Simulation summary

| Crystal | Symmetry | System | Functional | Remark | Result |
|---|---|---|---|---|---|
| GaGePb | R-3m | - | PBEsol+D3(BJ) | - | density of states within about 0.2 eV of the Fermi level 0.333 states/eV per atom |
| Mn8CN | Fm-3m | - | DFT-PBEsol | doubtful | density of states within about 0.2 eV of the Fermi level 0.955 states/eV per atom; spin polarisation near the Fermi level 57.92 %; shear modulus (Hill average) 168.0 GPa; Young's modulus (Hill average) 409.3 GPa; elastic constant C11 548.9 GPa; elastic constant C12 88.26 GPa |
| Si5C | P3m1 | - | DFT-PBEsol | - | density of states within about 0.2 eV of the Fermi level 0.141 states/eV per atom |
| Y3Mg | Pm-3m | on the lattice of Y3Al | DFT-r2SCAN | - | density of states within about 0.2 eV of the Fermi level 1.361 states/eV per atom; mean Fermi velocity 2.457 10⁵ m/s; Drude plasma energy (mean over directions) 3.262 eV; resistivity times mean free path, ρλ (mean over directions) 13.14 10⁻¹⁶ Ω m² |
| YCu3Ge | P4mm | - | DFT-HSE06 | - | density of states within about 0.2 eV of the Fermi level 0.328 states/eV per atom |
| CaTi2Pt2 | I4/mmm | on the lattice of CaZr2Pt2 | rVV10 | - | density of states within about 0.2 eV of the Fermi level 0.775 states/eV per atom |
| V2Co3 | I4/mmm | at 4 GPa | DFT-r2SCAN | - | density of states within about 0.2 eV of the Fermi level 0.802 states/eV per atom; spin polarisation near the Fermi level -10.54 %; largest spin moment on one atom 1.628 μB |
| TlSnSe3 | P-31m | - | r2SCAN+rVV10 | - | density of states within about 0.2 eV of the Fermi level 0.083 states/eV per atom |